{"formula": "an O vacancy with added NH near the interface of amorphous Al2O3 on amorphous SiO2", "case": "0.6 Å into the amorphous Al2O3 from interface 1", "xc": "DFT (r2SCAN)", "remark": "one site in one model; shallow levels aren't counted", "equilibrium trap charge state with EF at Ev of a-Al2O3 [e]": 1, "most stable charge state when EF lies at the CBM of a-Al2O3 [e]": 0.00}